Calculated properties

one NH₃ molecule on free-standing nanoporous graphene (a C10 unit of two fused rings removed, 8 edge atoms each passivated by one H) was studied in HSE06-D3(BJ) on r2SCAN+rVV10 geometries (remark: r2SCAN+rVV10 missed its lab check on the few such cases measured; partly strain, at r2SCAN+rVV10's lattice constant), where its energy at the top of the permeation barrier, measured from the gas-phase level equals 0.205 eV and its ΔE‡ for passage through the sheet from the physisorption well equals 0.54 eV. one N2 molecule on free-standing monolayer h-BN with a ten-atom hole (two fused rings) whose 8 rim atoms each carry one H (the relaxed defect's two sides differ, and one is called the upper) was studied in RPBE-D3(0) on r2SCAN+rVV10 geometries (remark: r2SCAN+rVV10 missed its lab check on the few such cases measured; partly strain, at r2SCAN+rVV10's lattice constant; only a gas that has settled in a well meets a barrier), where its energy at the top of the permeation barrier, measured from the gas-phase level equals -0.013 eV.